Calculated properties

We ran LAK on rocksalt magnesium oxide (-0.8% [001] uniaxial strain) and found that its electron effective mass is 0.37 electron masses.

We ran PBE on GeSiO4 [Cmmm] and found that its electron effective mass is 0.31 electron masses.

When β-sodium azide (initial symmetry R-3m) is calculated with vdW-DF-C09, the electron effective mass is 1.55 electron masses.

We ran PBE on monoclinic zirconium dioxide [P2_1/c] (6 GPa) and found that its electron effective mass is 1.36 electron masses.

When AlAsInP [Pmm2] is calculated with r2SCAN+D4, the electron effective mass is 0.30 electron masses.

When InBN2 [P-4m2] is calculated with PBEsol, the electron effective mass is 0.16 electron masses.

When ScInAlN3 [P3m1] is calculated with PBEsol, the electron effective mass is 0.53 electron masses.

We ran PBE+D3 on the potassium lithium bromide K3LiBr4 [Pm-3m] and found that its electron effective mass is 0.45 electron masses.

When Al3PSb2 [I-4m2] is calculated with PBEsol, the electron effective mass is 0.18 electron masses.

When germanium carbide [R-3m] (+2% [1-100] uniaxial strain) is calculated with r2SCAN+D3(BJ) (remark: doubtful), the electron effective mass is 0.30 electron masses.

When the gallium aluminum nitride GaAl2N3 [I4/mmm] is calculated with LDA, the electron effective mass is 0.46 electron masses.

When wurtzite boron nitride ([11-20]–[0001] shear strain: +1.5%) is calculated with WC, the electron effective mass is 0.41 electron masses.

When the gallium aluminum antimonide GaAlSb2 [P-4m2] is calculated with LDA (remark: doubtful), the electron effective mass is 0.11 electron masses.

We ran PBEsol+SOC on rutile tin dioxide and found that its electron effective mass is 0.18 electron masses. As measured, it has an electron mass of 0.3 m_e (density-of-states).

We ran PBE+D3(BJ) on zinc-blende BP [F-43m] (+2.4% uniaxial strain along [001], other dimensions held) and found that its electron effective mass is 0.31 electron masses. Experimentally, unstrained BP (zincblende, F-43m) has an electron mass of 0.67 m_e (300 K).

We ran WC on zincblende cadmium sulphide [F-43m] ((001)-plane biaxial strain: +2.4%) and found that its electron effective mass is 0.11 electron masses. When unstrained CdS (phase not stated) is measured, the electron mass is 0.21 m_e (averaged effective mass).